formula	symmetry	method	largest local magnetic moment (spin contribution) [Bohr magnetons]
LiFe₂Ni₃O₈	R3m, no. 160	PBE+U	4.190